compound & space group & functional & electronic part of the relative permittivity (ε$_{el}$) & min ω$_{opt}$(Γ) [1/cm] & highest zone-centre vibrational frequency including the LO shift [1/cm] \\
\hline
PaLaO$_4$ & #141 & DFT (r2SCAN) & 5.17 & 73 & 624 \\